First-principles data

* AuGaSc in P-62m, #189: PBEsol incompressibility 117 GPa
* AlGaInP3(110) slab in Cmc21, #36, 11.6 Å thin film: HISS E_vac − E_VBM 6.14 eV
* LaH2I in R-3m: MGGAC computed E_g 2.89 eV
* CuIn2LiSe4 in I-42m, #121, Ge atom occupying an In lattice site (Ge(In)), 1-in-8 replacement: PBEsol computed ε(lowest unoccupied) − ε(highest occupied) 0.000 eV
* Pd2CuSn in P4/mmm, In substituting for Sn, 1 in 8: PBEsol substitution energy -0.12 eV
* Ba3SrCa2 in P4/mmm, (110) surface, 6.6 Å film: PBEsol electron work function 2.43 eV
* Nb4Rh in R-3m, #166, neutral Nb vacancy defect (Vac(Nb)) (next to 5 Nb and 3 Rh), supercell of 35 atoms: r²SCAN N(E) within ~0.4 eV of E_F 0.864 states/eV per atom
* Fe2Mg(10-10) slab in P63/mmc, #194, 12.4 Å thin film: PBEsol net spin moment 1.20 μB/atom
* In3Ga3SeTe5 in Cm, sheet, 2 layers: HSE06+D3 cleavage energy 0.19 J m-2
* AsFeMn2 in F-43m, #216: PBEsol (remark: without LO-TO splitting) ω_max(Γ) 268 cm⁻¹
* CuPtW(100) slab in P4/nmm, #129, 4.1 Å thin film: HSE06 computed E_g 0.00 eV
* LaRuZn(10-10) slab in P-62m, #189, 12.0 Å thin film: PBEsol surface energy σ 1.23 J m-2
* ordered Mg0.5Zn0.5La in P4/mmm, #123, Zr atom occupying a La lattice site (Zr(La)), 1-in-16 replacement: r²SCAN lattice constant a 3.796 Å, cell parameter along the c axis 7.816 Å, mean dopant–neighbour distance over the 13 closest atoms 3.367 Å, ΔV/V (per-atom volumes) -2.396 %
* Be2SeTe in I-42d, I substituting for Se, 1 in 16: PBEsol (remark: doubtful) substitution energy 2.38 eV
* CaNbBi2O8 in Cmmm, (010) surface, 10.7 Å film: HSE12 N(E) within ~0.2 eV of E_F 0.084 states/eV per atom
* Sc3Zr in P-6m2, (11-20) surface, 9.8 Å film: HISS computed E_g 0.00 eV
* auricupride (AuCu3), Mg atom occupying a Cu lattice site (Mg(Cu)), Mg doping level: 4.17%: r²SCAN (remark: doubtful) N(E) within ~0.4 eV of E_F 0.291 states/eV per atom
* Co3Ir3MoW in P-6m2, #187, Fe atom occupying a Co lattice site (Fe(Co)), 1-in-9 replacement: PET-OMat-S (machine-learned potential) substitution energy 0.05 eV
* AuGaZr(110) slab in Pnma, #62, 3.4 Å thin film: r²SCAN mean nearest-neighbour (NN) spacing 2.676 Å, separation of the film's two opposite outermost atomic planes 3.262 Å, shortest interatomic distance d_min 2.648 Å
* NaRbS in P4/nmm, #129: HSE06 computed maximum bandgap in the neighbourhood of the Fermi energy 3.410 eV, computed ε(lowest unoccupied) − ε(highest occupied) 3.410 eV
* S2SnTe2Zr in P3m1, #156, Sb atom occupying a Sn lattice site (Sb(Sn)) (next to 6 Te), 1-in-8 replacement: r²SCAN N(E) within ~0.4 eV of E_F 0.335 states/eV per atom
* AsITe in P21/m, #11, free-standing 2D crystal, 4L: rMS-RPBEl conduction band minimum below the vacuum level 4.22 eV
* Bi3GaHf2 in P-4m2, #115, neutral Bi vacancy defect (Vac(Bi)) (5-fold site), supercell size: 24 atoms, reference: pure elements: HSE06 (remark: doubtful: it includes the strain energy of another functional's geometry) ΔE_f 2.50 eV
* CsCl-type IrYb(110) slab, 6.9 Å thin film: HSE06 electron work function 3.68 eV
* Ba3BiO9Sc2 in P-3m1, #164, neutral C in an interstitial position (C(i)), supercell of 30 atoms: optB88-vdW N(E) within ~0.4 eV of E_F 0.000 states/eV per atom
* InIrRhTi in I-4m2, #119, Mo atom occupying a Ti lattice site (Mo(Ti)), 1-in-8 replacement: r²SCAN N(E) within ~0.4 eV of E_F 0.382 states/eV per atom, electron spin polarization in an energy window around E_F 13.92 %, largest local spin magnetic moment μ_spin 0.909 μB
* Rh3CuAl2 in P4/mmm: r²SCAN lattice constant a 2.967 Å, cell parameter along the c axis 8.877 Å
* C3NNb6 in R3, #146, neutral C vacancy defect (Vac(C)) (site 2 of 3), supercell of 40 atoms: vdW-DF-cx N(E) within ~0.4 eV of E_F 0.436 states/eV per atom
* VP4 (vanadium tetraphosphide) in C2/c, #15: mBEEF N(E) within ~0.4 eV of E_F 0.452 states/eV per atom
* SiO2 (silica) in C2/m, #12, Ge atom occupying an O lattice site (Ge(O)) (site 8 of 8), 1-in-24 replacement: r2SCAN+D3(BJ) substitution energy 7.42 eV
* Mg2Rh in I4/mmm, (110) surface, 8.9 Å film: rVV10 electron work function 4.18 eV
* AgCuI4Mg in I-4, #82: r2SCAN+D3(BJ) (remark: doubtful: it includes the strain energy of another functional's geometry) formation energy referenced to the I-42m phases of MgCu2I4 and MgAg2I4 -0.583 meV/atom